[PBEsol] AgLiCl2 (space group R-3m): density = 4.179 g/cm³, mean distance to the nearest neighbour = 2.608 Å, lattice constant a = 3.720 Å, lattice constant c = 18.47 Å, mean distance from the Li site to its 6 nearest neighbours = 2.571 Å
[PET-OMat-S (machine-learned potential)] Ru3Ir (space group Pmm2): volume = 13.9 Å³ per atom